MgO (Fm-3m), recoiling Mg atom, bonded to 6 O, 184-atom cell at 0 K, kicked along [-1 0.09 0.76], 37° from pointing at a bonded neighbour, on a line that passes 0.5 Å from the Mg atom 2.9 Å ahead, one trajectory after a recoil of 74 eV by r2SCAN molecular dynamics → time of the highest potential energy 42.9 fs, distance of the struck atom from its site (at the highest potential energy) 2.83 Å, closest Mg-Mg approach in the cell 1.07 Å, closest Mg-O approach in the cell 1.27 Å, closest O-O approach in the cell 1.85 Å
Sb2Te3, recoiling Te atom, tetradymite structure, bonded to 3 Sb, 140-atom cell at 0 K, at r2SCAN+rVV10's lattice, kicked about 3° off [11-20], 42° from pointing at a bonded neighbour, on a line that passes 0.2 Å from the Te atom 4.3 Å ahead, one trajectory after a recoil of 8.29 eV by r2SCAN molecular dynamics → time of the highest potential energy 218.4 fs, distance of the struck atom from its site (at the highest potential energy) 2.80 Å, closest Sb-Sb approach in the cell 3.65 Å, closest Sb-Te approach in the cell 2.39 Å, closest Te-Te approach in the cell 2.44 Å
MoS2, recoiling Mo atom, 2H polytype, bonded to 6 S, 150-atom cell at 0 K, at r2SCAN+rVV10's lattice, kicked about 3° off [10-10], 65° from pointing at a bonded neighbour, on a line that passes 1.4 Å from the Mo atom 2.8 Å ahead, one trajectory after a recoil of 51.4 eV by r2SCAN molecular dynamics → time of the highest potential energy 98.5 fs, distance of the struck atom from its site (at the highest potential energy) 4.00 Å, closest Mo-Mo approach in the cell 1.81 Å, closest Mo-S approach in the cell 1.85 Å, closest S-S approach in the cell 1.74 Å